Computed values

Al3P2As(100) slab (Imm2, no. 44), 7.8-Å-thick slab | revPBE+D3(BJ) | CBM depth below vacuum 4.1 eV
ordered YTa0.5Nb0.5O4 (P-1, no. 2) | SevenNet-0+D3(BJ) (machine-learned potential) | bulk modulus 172 GPa